Computed values

With HSE06-D3//r²SCAN+rVV10, we obtain for HNMe2 adsorbed on amorphous HfO2 with 6.7 OH per nm² (coverage 0.84 × 10¹⁴ cm⁻², molecular state) (remark: not checked against measurements; one small patch, and a learned potential made the glass) an adsorption energy (negative if bound) of -1.36 eV.
With RPBE-D3//r²SCAN+rVV10, we obtain for CF4 on NH2/H-terminated Si(100)-(2×1), one of each per dimer, with the NH2 groups all on one side of the dimer row (coverage 0.85 × 10¹⁴ cm⁻², molecular state) (remark: not checked against measurements) an adsorption energy (negative if bound) of -0.10 eV.
With vdW-DF2, we obtain for PhSH adsorbed on Mo(110), with half a layer of O in threefold hollows (2×1) (coverage 0.89 per nm², intact) (remark: not checked against measurements) an adsorption energy (negative if bound) of -0.93 eV.
With RPA+rSE@PBEsol//r²SCAN+rVV10, we obtain for aniline adsorbed on amorphous Al2O3 with 7.2 OH per nm² (coverage 0.90 × 10¹⁴ cm⁻², molecular state) (remark: not checked against measurements; one small patch, and a learned potential made the glass; the surface is metastable, as it has a lower form) an adsorption energy (negative if bound) of -1.42 eV.
Calculations on Ti(NMe2)4 adsorbed on 4H-SiC(0001), with one OH on each top Si atom (coverage 1.02 × 10¹⁴ cm⁻², molecular state) with HSE06-D3//r²SCAN+rVV10 (remark: not checked against measurements; an idealized termination) yield an adsorption energy (negative if bound) of -0.75 eV.
With rev-vdW-DF2//r²SCAN+rVV10, we obtain for CHF3 adsorbed on hydroxylated monoclinic ZrO2(-111) with 4.5 × 10¹⁴ bridging OH per cm² (coverage 0.75 × 10¹⁴ cm⁻², molecular state) (remark: not checked against measurements) an adsorption energy (negative if bound) of -0.46 eV.
Calculations on CH3OH on CH2CHCH2-precovered Rh(111) (3.0 CH2CHCH2/nm²) (slab cell with a surface area of 1.01 nm²) with rev-vdW-DF2 (remark: this method missed its lab check on clean surfaces) yield an adsorption energy (negative if bound) of -0.48 eV.
With r²SCAN+rVV10, we obtain for AlEt3 adsorbed on bare Cu2O(111) (coverage 0.81 per nm², intact) (remark: not checked against measurements; distant slab atoms move, so it may depend on the cell's size; counts from the monomer, though the vapour can be largely dimers; the surface is metastable, as it has a lower form; at best metastable, as a reacted form is lower in r2SCAN+rVV10) an adsorption energy (negative if bound) of -2.97 eV.